## AgCu3Pd2(1 0 1) slab (space group P4/mmm), 11.4 Å film
r2SCAN+rVV10+SOC results
surface formation energy: 1.99 J/m2

## La3RuIn (space group P63/mmc), (10-10) surface, 13.0 Å film
HSE06 hybrid DFT results
remark: doubtful: it includes the strain energy of another functional's geometry
surface formation energy: 0.61 J/m2